At the G0W0@ωB97X-D3(BJ)//ωB97X-D3(BJ) level, gaseous RuH2F2 (name: difluorodihydridoruthenium) (remark: not checked against measurements) shows a binding energy of occupied level 13 (counted from the highest, with levels of like energy grouped) of 17.1 eV, a binding energy of occupied level 14 (counted from the highest, with levels of like energy grouped) of 35.5 eV and a binding energy of occupied level 15 (counted from the highest, with levels of like energy grouped) of 36.2 eV.

At the PBEsol on HSE06 geometries level, the tungsten–aluminum complex (W$_{Hf}$–Al$_{Hf}$) in HfO$_{4}$Zr (Pc, #7) (polar orthorhombic phase, Hf and Zr in alternate (001) planes, charge -2, spin 3/2, about C1 symmetry, nucleus: Zr with 7 O at 2.05 to 2.29 Å, 3.42 Å from the atom with the most spin) shows a net spin on the atom (in its Voronoi cell) of 0.024 electrons.

According to r²SCAN ΔSCF on r²SCAN+rVV10 geometries, a surface Ir atom (bonded to H and 9 Ir; 0.1 Å above the adsorbate-free surface's top heavy atom) beside the adsorbed product of the step Et* → CH2=CH2* + H* (earlier: Et is adsorbed alone) on clean (111) surface of iridium (adsorbed at a surface density of 0.98 × 10¹⁴ per cm²) (remark: the product may have lower forms) has a core-level Ir 4f7/2 binding energy (from the Fermi level, calibrated to one measured line) of 60.56 eV, a core-level Ir 4f7/2 binding-energy shift (relative to the substrate's own line) of -0.25 eV, an initial-state part of the Ir 4f7/2 shift (relative to the substrate's own line) of -0.41 eV and a final-state (screening) part of the Ir 4f7/2 shift (relative to the substrate's own line) of 0.16 eV.

At the harmonic transition-state theory on RPBE//rev-vdW-DF2 level, the elementary step CHOH* → HCO* + H* on the Si-terminated (210) surface of HfSi (cell with b < c < a) shows a log10 of the forward rate constant in s⁻¹ (200 °C) of 6.1, a log10 of the forward rate constant in s⁻¹ (300 °C) of 7.3, a log10 of the forward rate constant in s⁻¹ (400 °C) of 8.1 and a log10 of the backward rate constant in s⁻¹ (300 °C, per site at unit coverages) of 2.1.

At the HSE06 ΔSCF on r²SCAN geometries level, the hydrogen–lanthanum complex (H$_{i}$–La$_{Al}$) in sapphire (Al$_{2}$O$_{3}$) (charge +1, atom: Al with 6 O at 1.84 to 1.98 Å, 2.3 Å from the defect) (remark: such values missed their lab check, which had only other elements) shows a core-level Al 2p binding-energy shift (relative to the perfect crystal) of 0.57 eV.

According to LAK on r²SCAN geometries, an O atom (bonded to 2 Ga and 1 Zn; 3.69 Å from the defect) at interstitial H (charge -1; as a hydroxyl; nearest metals Ga at 2.4 Å, Zn at 2.4 Å, In at 2.7 Å, Ga at 3.0 Å and Ga at 3.0 Å) in a-In–Ga–Zn–O with cation ratio In:Ga:Zn = 1:3:2 (remark: such values missed their lab check; a learned potential made the glass; metals trap two of the electrons, and in HSE06 such forms are almost never as stable as charge +1) has a quadrupole coupling C_Q of ¹⁷O of 4.72 MHz.

At the r2SCAN meta-GGA level, a Zn atom (bonded to 4 O; 3.16 Å from the defect) at interstitial H (charge -1; as H on metal; nearest metals Zn at 1.7 Å, In at 2.0 Å, Zn at 2.5 Å, Zn at 3.2 Å and In at 3.3 Å) in In-Zn-O in the amorphous phase (In:Zn at. ratio 5:1) (remark: such values missed their lab check; a learned potential made the glass; usually not the lowest form at this charge) shows a quadrupole coupling C_Q of ⁶⁷Zn of -10.3 MHz and a field-gradient asymmetry η of 0.70.

At the r²SCAN ΔSCF on r²SCAN+rVV10 geometries level, a surface Zr atom (bonded to 5 O, and to C of the adsorbate; 1.0 Å below the adsorbate-free surface's top heavy atom) beside reacted CF2 (split into CF (on O and Zr) and F (on Zr)) on clean monoclinic ZrO$_{2}$(-111) slab (adsorbed at a surface density of 0.75 × 10¹⁴ per cm²) (remark: its lab check passed, but had no case like this; its calibration, in a metal, may not carry over; other products may be lower; less sure for a transition metal in a compound) shows a core-level Zr 3d5/2 binding energy (from the vacuum level of the adsorbate-free surface, calibrated to one measured line) of 186.67 eV.

According to r²SCAN with HSE06 band edges, the chromium interstitial in S$_{3}$SeZn$_{4}$ (P-43m, #215) (atomically ordered alloy, growth limit most favourable to defect formation, chromium chemical potential of -0.06 eV measured from the element) (remark: a lower state may be missing; not checked against measurements) has a formation energy with Fermi level at valence band top (charge +2) of -0.57 eV, a formation energy with Fermi level at valence band top (charge +1) of 0.42 eV, a formation energy with Fermi level at valence band top (charge 0) of 3.33 eV, a formation energy with Fermi level at valence band top (charge -1) of 6.46 eV, a formation energy with Fermi level at valence band top (charge -2) of 10.24 eV and a formation energy with Fermi level in mid gap of 1.93 eV.

At the rev-vdW-DF2 level, the band of the Mo-Cl stretch of Cl bonded to Mo (one mode per cell) at the reacting site after the step O-H* + O-MoCl4* → (O)2MoCl3* + HCl (earlier: MoCl5 binds at O-H and loses Cl as HCl) on OH-terminated amorphous SiO$_{2}$ (4.1 OH nm⁻²) (supercell cross-section 1.5 nm²) (remark: not checked against measurements; one small patch, and a learned potential made the glass; another conformer than in r2SCAN+rVV10; the product may have lower forms; less sure, as it couples to atoms that were held) shows an infrared intensity (per cell, field normal to the surface) of 41 km/mol.

At the rev-vdW-DF2 level, the reaction Ru(tmm)(CO)3(g) + AlH(CH3)2(g) → RuAl(s) + 2 CH3CCH(g) + 3 CO(g) + 5/2 H2(g) (tmm: trimethylenemethane) (remark: this method missed its lab check, putting depositions too far uphill) shows an electronic reaction energy of 4.60 eV, a reaction free energy with each gas at 1 bar (200 °C) of 0.53 eV, a reaction free energy with each gas at 1 bar (300 °C) of -0.20 eV and a reaction free energy with each gas at 1 bar (400 °C) of -0.93 eV.

According to r²SCAN on HSE06 geometries, a technetium-on-tin substitution in rutile O$_{2}$Sn (P4$_{2}$/mnm, #136) (charge 0, spin 3/2, about D2h symmetry, nucleus: Tc with 6 O at 2.02 to 2.03 Å, part of the defect and with the most spin) (remark: not checked against measurements) has a quadrupole coupling eQVzz/h of ⁹⁹Tc of -14.1 MHz.

At the transition-state theory with Eckart tunneling on PW6B95-D3(BJ)//ωB97X-D3(BJ) (ωB97X-V for some structures) level, the gas-phase ligand exchange MoO2(acac)2 + BH3 → MoH(O)2(acac) + BH2OC(CH3)(CHC(CH3)(O)) (acac: acetylacetonate) (remark: not checked against measurements; overstated, as the saddle lies below the reactants) shows a log10 of the rate constant in cm³ molecule⁻¹ s⁻¹ (100 °C, high-pressure limit) of -12.3, a log10 of the rate constant in cm³ molecule⁻¹ s⁻¹ (200 °C, high-pressure limit) of -12.6, a log10 of the rate constant in cm³ molecule⁻¹ s⁻¹ (300 °C, high-pressure limit) of -12.8 and a log10 of the rate constant in cm³ molecule⁻¹ s⁻¹ (400 °C, high-pressure limit) of -12.9.

According to LC-ωPBE-D3(BJ)/SMD//B3LYP-D4, aqueous HO$_{2}$⁻ oxidizing the Si-Si bond of the SiGe model cluster SiF$_{3}$-Si(SiH$_{3}$)$_{2}$GeH$_{3}$ (3 additional explicit water molecules, 1 M etchant, stepwise oxidation) (remark: this method missed its lab check; no saddle was found, so a constrained structure stands in for it) has a Gibbs energy of the first transition state relative to the separated reactants (Si-O forms, 25 °C) of 29.0 kJ/mol.

At the PBE0-D3(BJ)/SMD//B3LYP-D4 level, the aqueous oxidation of the Si-As bond of SiH2(OH)-AsH2 (a cluster model of arsenic-doped silicon) by ClO⁻ (3 additional explicit waters, etchant concentration 1 mol L⁻¹, via a stepwise oxidation mechanism, not the lowest route located) (remark: this method missed its lab check; only the oxidant's O transfer was searched, and its Cl transfer may be much faster) shows a Gibbs energy barrier at 25 °C (largest rise from the reactants or any minimum reached first) of 42.6 kJ/mol.

According to RPBE, Co diffusion along the coincidence-site-lattice interface between Cu(111) and β-Si$_{3}$N$_{4}$(0001) (surface cell ratio 9:1, misorientation 0°, ε1 = -0.3% and ε2 = -0.3% in Si$_{3}$N$_{4}$) (remark: the same calculation in r2SCAN missed its lab check; an idealized interface) has a segregation energy from its most stable site in bulk Cu (negative if bound) of -0.34 eV.